First-principles data

With GGA-PBEsol, we obtain for Y3TiO6 (P-62m) (+2.25% biaxial strain in the (0001) plane) an average DOS within approximately ±0.2 eV of the Fermi level of 0.443 states/eV per atom, a spin polarization around the Fermi energy of 69.48 %, a largest atomic spin magnetic moment of 0.491 Bohr magnetons, an E_strained − E_unstrained of 7.047 meV/atom and a mean in-plane normal stress in the tension-positive convention of 3.067 GPa.

Calculations on LiY2Al (Fm-3m, no. 225) with GGA-PBEsol yield an average DOS within approximately ±0.2 eV of the Fermi level of 0.858 states/eV per atom, a mean Fermi velocity ⟨vF⟩ of 2.326 10⁵ m/s, an orientationally averaged unscreened plasma frequency of 2.216 eV and a direction-averaged resistivity scaling figure of merit (ρ0λ) of 24.89 10⁻¹⁶ Ω m².

Calculations on Pb2ZrHfO6 (P4mm, no. 99) with GGA-PBE yield an E_form of -2.51 eV per atom.

Calculations on RhTe (P63/mmc, no. 194) with GGA-PBE yield an average DOS within approximately ±0.2 eV of the Fermi level of 0.611 states/eV per atom.

With GGA-PBEsol, we obtain for GaLuO3 (R3, no. 146) (in the GaScO3 lattice) an elastic constant C44 of 52.60 GPa.

Calculations on Ru2P (Fm-3m) with GGA-PBEsol yield an E_form of -0.34 eV per atom.

With CHGNet 0.3.0 (machine-learned potential), we obtain for CaFe2ZrO6 (R3, no. 146) (remark: doubtful: it relaxed to a cell whose proportions differ from the given one's by over 8%; without LO-TO splitting) a highest phonon wavenumber at q = 0 (without LO–TO splitting) of 642 1/cm.

Calculations on wurtzite CdO (P63mc, no. 186) with MACE-MPA-0 (machine-learned potential) yield an elastic constant C44 of 19.28 GPa, a Poisson's ratio (Voigt–Reuss–Hill average) of 0.406, a longitudinal acoustic velocity (polycrystalline average) of 4.299 km s⁻¹, an isotropic aggregate VS of 1.710 km s⁻¹ and a ΘD (elastic) of 224.1 K. Experiment gives CdO (NaCl type, Fm-3m) a Debye temperature of 255 K (298 K, diffraction, X-ray Debye-Waller factors).

With GGA-PBEsol, we obtain for ordered In0.5Al0.5O (R-3m, no. 166) a theoretical band gap Eg of 0.00 eV.

Calculations on B2 MgSc with GGA-PBEsol yield a lattice parameter a of 3.563 angstrom, a calculated density of 2.542 g/cm³ and a mean nearest-neighbour distance of 3.086 angstrom. Measurements on it find a = 3.597 Å (CsCl type, stoichiometric composition).

With EAM (force field), we obtain for TiW (P3m1, no. 156) a V/N of 17.6 Å³ per atom.

Calculations on hexagonal FeGe (P6/mmm, no. 191) (sheared by +3.6% between the [0001] and [1-100] axes) with GGA-PBEsol yield a mean nearest-neighbour distance of 2.415 angstrom, a minimum distance from Fe to its nearest neighbors of 2.400 angstrom and a distance from iron to the furthest atom in its first coordination sphere of 2.483 angstrom.

With GGA-PBEsol, we obtain for cubic LaAlO3 (Pm-3m, no. 221) (sheared by +1.12% between the [001] and [110] axes) (remark: without LO-TO splitting) a highest phonon wavenumber at q = 0 (without LO–TO splitting) of 684 1/cm.

Calculations on SnSi2CO8 (P-4m2, no. 115) with HSE03 yield a theoretical band gap Eg of 4.76 eV.

With GGA-PBE, we obtain for Ag3Cd (P63/mmc, no. 194) (-0.75% [0001] uniaxial strain) a V/N of 18.2 Å³ per atom.

Calculations on HfSn3S7Se (Pm, no. 6) with SevenNet-0+D3(BJ) (machine-learned potential) (remark: without LO-TO splitting) yield a highest phonon wavenumber at q = 0 (without LO–TO splitting) of 304 1/cm.

Calculations on cubic SrF2 (Fm-3m, no. 225) (-1.5% biaxial strain parallel to (001)) with PBE0 yield a theoretical band gap Eg of 9.86 eV.

With PET-MAD-S 1.6 (machine-learned potential), we obtain for InGaAl4N6 (Cm) (remark: without LO-TO splitting) a highest phonon wavenumber at q = 0 (without LO–TO splitting) of 807 1/cm.

With BLYP, we obtain for MgHg2ZnO4 (Pmmm) (at 4 GPa) a V/N of 13.0 Å³ per atom.

Calculations on MnNi2Si (Pm-3m, no. 221) with LDA (remark: not the ground state) yield a spin polarization around the Fermi energy of -36.76 % and a largest atomic spin magnetic moment of 3.596 Bohr magnetons.

With GGA-PBE, we obtain for Mn2PCl (P-6m2, no. 187) an E_form of -0.37 eV per atom.

With r²SCAN, we obtain for ordered Ni2Ge0.75Si0.25 (Pmm2, no. 25) (-0.75% [010] uniaxial strain) a V/N of 11.3 Å³ per atom.

With HSE06, we obtain for ScGaAlInO6 (R3, no. 146) a theoretical band gap Eg of 5.07 eV.

With GGA-PBE, we obtain for Ga3AlP2Bi2 (Amm2, no. 38) a lowest zone-center optical phonon frequency (negative if imaginary) of 29.61 1/cm.